First-principles data

At the LAK on r2SCAN geometries level, C-doped InAlP2 (P-4m2, 1.4×10²¹ cm⁻³, 12.5% of In sites substituted) (ordered alloy, periodic array of neutral dopants, at the undoped r2SCAN lattice, site symmetry m, no spin-orbit coupling) (remark: not checked against measurements; another form is close in energy, and other methods may prefer it; one dopant per cell can't show mixed charge states) shows a free-carrier-to-dopant ratio n_free/N_dop (carriers in host bands) of 0.00.

At the PBEsol on HSE06 geometries level, a Ga_Zr-Hf_Zr pair in m-zirconia (charge 0, spin 1/2, about C1 symmetry, nucleus: O with 3 Zr at 2.03 to 2.18 Å, 2.93 Å from the atom with the most spin) (remark: a lower, rearranged state exists) shows an isotropic part of the ¹⁷O hyperfine tensor of -2.73 MHz, an A_dip(¹⁷O) (A∥ = A_iso + 2A_dip) of -7.04 MHz, an oxygen-17 quadrupole coupling constant (QCC) of -1.03 MHz and a Voronoi spin population of the atom of 0.044 electrons.

According to ωB97M-V/SMD//B3LYP-D4, the aqueous cleavage of the Ti-N bond of Ti(OOH)(OH)2-NHTi(OH)3 (a cluster model of titanium nitride in peroxide) by F⁻ (3 further explicit waters, etchant at 1 mol/L, a path on which the metal first binds the new group) (remark: this method missed its lab check; includes the metal's uptake of water; the metal may hold too few waters; forms with a further bridge, which can be much lower, were left out) has a TS1 electronic energy relative to the free reactants (Ti-F bond forms) of -82.2 kJ/mol, a relative electronic energy of the intermediate with the bond uncleaved and a new ligand other than water at the metal center (separated reactants = 0) of -133.3 kJ/mol, an electronic energy ΔE of the second TS (rupture of the Ti–N bond) measured from the separated reactants of -96.9 kJ/mol and an Eel(product complex) − Eel(separated reactants) of -204.3 kJ/mol.

At the PBEsol on HSE06 geometries level, a N_O-Zr_Hf pair in HfO2 (hafnium oxide) (Pca21) (charge 0, spin 1/2, on the O site with 3 Hf at a mean 2.10 Å, about C1 symmetry, nucleus: O with 3 Hf at 2.04 to 2.14 Å, 2.81 Å from the atom with the most spin) (remark: the electron may be partly the host's own) shows an isotropic part of the ¹⁷O hyperfine tensor of -8.23 MHz, an A_dip(¹⁷O) (A∥ = A_iso + 2A_dip) of -4.84 MHz, an oxygen-17 quadrupole coupling constant (QCC) of 1.74 MHz and a Voronoi spin population of the atom of 0.029 electrons.

According to RPBE//r2SCAN+rVV10, the reaction O-InMe2* + H2O2 → O-InMe(OMe)* + H2O (oxidant's insertion; following O-H* + InMe3 → O-InMe2* + CH4; the grafted In is bonded to one O and one OH of the surface) on (101)-oriented alpha-cristobalite SiO2 with a silanol number of 4.9 OH/nm2 (all single silanols) (1.63 nm² cell) (remark: not checked against measurements; a higher saddle may lie on the way; other bonds change too; the path ends above the lowest product, and the step's own rise may be far lower) has an overall activation energy (maximum energy increase from any state to any later state, including desorption) of 0.97 eV.

At the HSE06 ΔSCF on r2SCAN geometries level, an In atom (with a share of the trapped electrons; neighbours O at 2.16, 2.18, 2.23, 2.24 and 2.25 Å; nearest metal Zn at 2.92 Å; 1.94 Å from the defect) at an O vacancy with one H 3.4 Å away (charge -1; as H on metal; the missing O was bonded to 3 In and 1 Zn; the metals nearest to the vacant site are Zn at 1.6 Å, In at 1.9 Å, In at 1.9 Å, In at 2.8 Å and In at 3.4 Å) in amorphous In-Zn-O with In:Zn = 1:1 (remark: not checked against measurements; a learned potential made the glass; it may ionize in a larger cell; metals trap two of the electrons, and in HSE06 such forms are almost never as stable as charge +1; without the cell's charged background, about 0.2 eV higher per unit of positive charge) shows an indium 3d core-level binding energy minus its mean value in the film without defects of -0.82 eV.

At the r2SCAN+rVV10 level, a free-standing (001) film of 6 cation layers cut from monoclinic (P21/c) HfO2 (2×1 cell, bare, doped with 2 Dy for Hf and 1 O vacancy per 53 Å² cell, dopants in the second cation layer) (remark: not checked against measurements; includes a lasting rearrangement of the host) shows a doping energy per Dy atom, bixbyite Dy2O3 source and m-HfO2 sink of 0.482 eV per Dy and a ΔE_vac(doped) − ΔE_vac(undoped) with ΔE_vac taken as dopant-side face minus far face of 0.61 eV.

According to r2SCAN+rVV10, a Fe_Mg center in ordered Mg0.75Cd0.25Te (P-43m) (an ordered alloy) has a Bader charge of the Fe atom in charge state +1 of 0.90 e, a Bader charge of the Fe atom in charge state 0 of 0.81 e and a Bader charge of the Fe atom in charge state -1 of 0.49 e.

According to PBEsol, diffusion of the Si self-interstitial along the (113) twin boundary in C54 TiSi2 (with a the shortest axis and c the longest) (remark: not checked against measurements) has an energy barrier to migration along [1-10] of 0.57 eV, an Ea for in-plane migration perpendicular to [1-10] of 0.91 eV, a minimum migration barrier over directions, relative to the bulk value of 0.47 eV and a migration barrier in the easiest direction minus the bulk's, plus the segregation energy of -1.37 eV.

According to one-shot HSE06 on r2SCAN+rVV10 orbitals and geometries, a free-standing (010) film of 2 cation layers cut from polar orthorhombic (Pca21) Hf0.5Zr0.5O2 (polar axis c, Hf and Zr in alternate planes, bare) (remark: not checked against measurements; it may have no barrier to the lower form; only metastable) has a γ_surf (mean of both faces) of 1.7 J/m².

According to optB88-vdW//rev-vdW-DF2, Si3H8 adsorbed on Si-terminated MnP-type RhSi(011) (axes b < a < c) precovered with 4.4 PF3 per nm² (1.58 nm² cell) (remark: the same calculation in rev-vdW-DF2 missed its lab check on clean surfaces; it may split as it lands; an adsorbed state may be short-lived; it binds differently on the clean surface) has an adsorption energy difference from the bare surface (positive if weaker) of 0.30 eV.

According to r2SCAN+rVV10, the reaction O-InMe2* + OH → O-InMe(OH)* + Me (ligand's substitution by a radical; following O-H* + InMe3 → O-InMe2* + CH4; the grafted In is bonded to one O and one OH of the surface) on hydroxylated bixbyite In2O3(111) (3.4 bridging OH nm⁻²) (1.78 nm² cell) (remark: not checked against measurements; a barrierless path may exist; a lower path may exist; other bonds change too) has an overall activation energy, largest rise from any state to a later one, with desorption included of 0.21 eV.

At the rev-vdW-DF2 level, the band of the bend of NH bonded to Ga and Hf (one mode per cell) at the reacting site after the step N-H* + HfCl4 → N-HfCl3* + HCl on GaN(10-10) surface with each top-layer Ga capped by one NH2 and each top-layer N by one H (1.0 nm² cell) (remark: not checked against measurements; the product may have lower forms) shows an absolute IR intensity A per cell (E-field perpendicular to the surface) of 29 km/mol.

According to optB88-vdW//rev-vdW-DF2, the reaction MoO2Cl2* + Si* → MoO2Cl* + SiCl* on Si-terminated Mo3Si(110) precovered with 11.8 O per nm² (1.35 nm² cell) (remark: the same calculation in rev-vdW-DF2 missed its lab check on clean surfaces' barriers; the surface itself rearranges; the layer rearranges into a higher form than its reference, and a lower one may exist; it may split as it lands; the layer has a lower arrangement that the search missed; the barrier may be too high, as the path starts above the reactants' lowest state) has an Ea relative to separately adsorbed reactants of 3.69 eV.

At the r²SCAN level, an In atom (neighbours O at 2.10, 2.10, 2.22, 2.23, 2.23 and 2.24 Å; nearest metal Ga at 3.02 Å; 5.2 Å from the defect) at an O vacancy holding one H (charge 0; as H on metal; the missing O was bonded to 1 In, 1 Ga and 1 Zn; nearest metals In at 2.1 Å, Zn at 2.1 Å, Ga at 3.0 Å, Ga at 3.5 Å and Zn at 3.7 Å) in underdense amorphous InGaZnO4 of density 4.75 g/cm³ (remark: a learned potential made the glass; this form is never the stable one in HSE06) shows a s-channel spin population in the atom's projector augmented-wave sphere of 0.002 electrons, a p-projected spin density integrated over the atomic PAW sphere of 0.002 electrons and a l = 2 spin population in the atom's PAW augmentation sphere of 0.001 electrons.

At the harmonic transition-state theory on optB88-vdW//rev-vdW-DF2 level, the surface reaction CCHCHCHCC_ads → CCCHCHCC_ads + H_ads on single-crystal Ir(100) (remark: the same calculation in rev-vdW-DF2 missed its lab check on barriers) shows a log₁₀ of the forward rate constant kf (s⁻¹) at 200 °C of 8.5, a log₁₀ of the forward rate constant kf (s⁻¹) at 300 °C of 9.3, a log₁₀ of the forward rate constant kf (s⁻¹) at 400 °C of 9.9 and a log10 of the reverse reaction rate per site in s⁻¹ at unit coverages and 300 °C of 5.5.

At the r²SCAN level, the V_N + 2H defect close to the Al2O3/Al0.25Ga0.75N(0001) interface (1.5 Å into the Al0.25Ga0.75N from interface 1, the Ga face, (0001), of Al0.25Ga0.75N against Al2O3) (remark: one site in one model; the passivant doesn't stay bonded at the defect; the defect moves or rebonds away from this site; an unsure charge correction; its depth differs with its charge; the same calculation in HSE06 missed its lab check) shows an energy of the +5/+3 transition level relative to the valence-band edge of Al0.25Ga0.75N of 1.04 eV.

According to HSE06 on r2SCAN+rVV10 geometries, (Be, Ge)-codoped AlN in the rocksalt structure (4.17% and 4.17% of cation sites, respectively) (stress-free, one quasi-random Al44Be2Ge2N48 cell) (remark: the same calculation in r2SCAN+rVV10 missed its lab check) has a total energy difference with respect to the wurtzite phase of 351.0 meV per formula unit.

According to r²SCAN, an Au_Si-Sn_Si pair in silicon-I (net spin 1 μB at charge 0 and 0 μB at charge -1) (remark: the carrier changes its orbital on the way; such barriers missed their lab check, and real ones can be far lower) has an electron capture barrier Eb (classical, CCD, initial charge state q = 0) of 0.03 eV, an Eb (Marcus), electron capture, q = 0 of 0.02 eV and a Marcus activation energy for hole capture by the defect in charge state -1 of 0.59 eV.

According to r2SCAN+rVV10//rev-vdW-DF2, SiH2Cl2* → SiHCl2* + H* on CoSi(100) (Co/Si-terminated) with 0.6 nm⁻² of preadsorbed 1,4-diisopropyl-1,4-diazabutadiene (1.56 nm² cell, iPr-dad: 1,4-diisopropyl-1,4-diazabutadiene) (remark: not checked against measurements; the energy of spin polarization is rev-vdW-DF2's; an adsorbed state may be short-lived; the slab's lower magnetic state isn't used) has a reaction energy at infinite separation of the adsorbed species of -0.26 eV.

According to r2SCAN+rVV10//rev-vdW-DF2, the reaction PH* → H* + P* on Al/Cu-terminated θ-CuAl2(101) (remark: not checked against measurements) has a reaction energy at infinite separation of the adsorbed species of -0.32 eV.

At the DLPNO-CCSD(T)/CBS//B3LYP-D4 plus ωB97M-V/SMD solvation level, the aqueous cleavage of the Si-C bond of SiF3-CH=CH2 (a cluster model of a low-k film, as made or after a plasma) by HF (3 further explicit waters, etchant at 1 mol/L, associative path) (remark: this method missed its lab check) shows an activation free energy at 25 °C (largest rise from the reactants or any earlier minimum) of 119.2 kJ/mol and a log10 of the Eyring rate constant per bond (s⁻¹) at 25 °C and 1 M etchant of -8.1.

At the HSE06 level, a Si atom (bonded to 1 H at 1.66 Å and 3 Si at 2.36 to 2.49 Å; bonded to the added H; 0.7 Å into the Si from the interface) at interstitial H (charge +1; 0.3 Å into the Si from the interface) in a stack of SiO2-covered Si(001) (model #2) (remark: one small model of the interface) shows a net charge on Si from ground-state IAO population analysis of 0.13 e.

At the HSE06 level, N_O defect near the interface between amorphous HfO2 and the amorphous InGa3Zn2O8 beneath it (0.6 Å into the amorphous InGa3Zn2O8 from interface 1, at a site bonded to 1 Ga + 1 Hf + 1 Zn) (remark: one site in one model; a metastable level; the glass itself may hold the carrier; this method missed its lab check) shows a thermodynamic transition level ε(0/-1) relative to the valence band maximum of amorphous InGa3Zn2O8 of 2.42 eV, an energy from the 0/-1 transition level up to the amorphous InGa3Zn2O8 CBM of 0.45 eV, a thermodynamic transition level ε(0/-1) relative to the valence band maximum of amorphous HfO2 of 1.87 eV and an energy from the 0/-1 transition level up to the amorphous HfO2 CBM of 3.68 eV.